Calculated properties

DFT-PBEsol predicts that YFe2Al2 [No. 139] has a D(E) averaged from about 0.2 eV below to about 0.2 eV above EF of 1.050 states/eV per atom, a degree of spin polarisation around EF of -36.54 %, a shear modulus (VRH average) of 44.59 GPa, an E_Hill of 118.0 GPa, an elastic tensor component C11 of 168.5 GPa and an elastic tensor component C12 of 75.56 GPa.
DFT-PBEsol predicts that Cr2Ru3Ga [P4/mmm] has a D(E) averaged from about 0.2 eV below to about 0.2 eV above EF of 0.915 states/eV per atom, a degree of spin polarisation around EF of 64.52 %, a shear modulus (VRH average) of 108.5 GPa, an E_Hill of 283.7 GPa, an elastic tensor component C11 of 350.0 GPa and an elastic tensor component C12 of 159.0 GPa.
revTPSS gives NbWMo2 [Fm-3m] a D(E) averaged from about 0.2 eV below to about 0.2 eV above EF of 0.486 states/eV per atom and an average Fermi velocity of 7.031 10⁵ m/s.
DFT-PBEsol gives Ag5SnSb [No. 123] (in the Pt5SnSb lattice) a D(E) averaged from about 0.2 eV below to about 0.2 eV above EF of 0.277 states/eV per atom.
DFT-r2SCAN predicts that phi-AgIn2 [I4/mcm] has a D(E) averaged from about 0.2 eV below to about 0.2 eV above EF of 0.388 states/eV per atom.
vdW-DF2 predicts that Sr2ZnGeN [No. 11] has a D(E) averaged from about 0.2 eV below to about 0.2 eV above EF of 0.570 states/eV per atom.
DFT (LDA) predicts that TiSb3P [No. 6] (uniaxial strain ∥ [010]: +3%, transverse dimensions constant) has a D(E) averaged from about 0.2 eV below to about 0.2 eV above EF of 0.715 states/eV per atom and a longitudinal stress in uniaxial tension (+) or compression (−) of 2.833 GPa.
DFT (LDA) predicts that quaternary Heusler CrFeCoGe [F-43m] has a D(E) averaged from about 0.2 eV below to about 0.2 eV above EF of 0.792 states/eV per atom, an average Fermi velocity of 1.342 10⁵ m/s, a degree of spin polarisation around EF of 97.08 % and a highest spin magnetic moment among all atomic sites of 1.538 Bohr magnetons.
BLYP+U+SOC predicts that YMg2La [No. 225] has a D(E) averaged from about 0.2 eV below to about 0.2 eV above EF of 1.098 states/eV per atom.
r²SCAN+SOC predicts that Ti4VIn3 [No. 139] (uniaxial strain ∥ [100]: +3%, transverse dimensions constant) has a D(E) averaged from about 0.2 eV below to about 0.2 eV above EF of 0.593 states/eV per atom, an E(ε) − E(0) of 9.937 meV/atom and a longitudinal stress in uniaxial tension (+) or compression (−) of 5.684 GPa.
DFT (LDA) predicts that L21 Ni2CuSn (biaxial ε∥ = -3%, (111) plane) has a D(E) averaged from about 0.2 eV below to about 0.2 eV above EF of 0.484 states/eV per atom, an average Fermi velocity of 6.707 10⁵ m/s, an E(ε) − E(0) of 25.34 meV/atom and an average in-plane stress (tensile positive) of -10.86 GPa.
DFT (LDA) gives In3Te4 [R-3m] (+6.75% shear strain between [11-20] and [0001]) a D(E) averaged from about 0.2 eV below to about 0.2 eV above EF of 0.217 states/eV per atom.
DFT-PBEsol predicts that NiAu5In4 [No. 12] has a D(E) averaged from about 0.2 eV below to about 0.2 eV above EF of 0.423 states/eV per atom.
DFT-HSE06 gives Sr2Au2Bi [No. 127] a D(E) averaged from about 0.2 eV below to about 0.2 eV above EF of 0.454 states/eV per atom and a relative total energy (Cmmm phase taken as zero) of 74.31 meV/atom.
r²SCAN-L gives UPd5Al2 [No. 139] (biaxial ε∥ = +2.25%, (110) plane) a D(E) averaged from about 0.2 eV below to about 0.2 eV above EF of 0.743 states/eV per atom, a degree of spin polarisation around EF of 69.08 % and a highest spin magnetic moment among all atomic sites of 2.385 Bohr magnetons.
HSEsol+SOC gives Pt5PbP [No. 123] (biaxial ε∥ = -2.4%, (110) plane) a D(E) averaged from about 0.2 eV below to about 0.2 eV above EF of 0.329 states/eV per atom.